Computed values

At the r²SCAN level, Cu diffusion along the Σ5 (310)[001] symmetric tilt grain boundary in fcc Al (remark: this method missed its lab check) shows a migration energy of the Cu–vacancy pair on Al sites along [001] of 0.72 eV, a migration energy of the Cu–vacancy pair on Al sites along [1-30] of 0.87 eV, an Em of the Cu interstitial/interstitialcy along [001] of 0.73 eV and an Em of the Cu interstitial/interstitialcy along [1-30] of 1.40 eV.

According to RPBE, copper diffusion along the coincidence-site-lattice interface between aluminum (111) and nitrogen-terminated TiN(111) (matched at 13:12 surface cells, rotated by 16.1°, TiN strained by -1.7% and -1.7%) (remark: the same calculation in r2SCAN missed its lab check; an idealized interface; the clean interface may be only metastable) has a migration energy of the Cu–vacancy pair on Al sites along [-101] of 0.72 eV, a migration energy of the Cu–vacancy pair on Al sites along [1-21] of 0.72 eV, an Em of the Cu interstitial/interstitialcy along [-101] of 0.76 eV and an Em of the Cu interstitial/interstitialcy along [1-21] of 0.76 eV.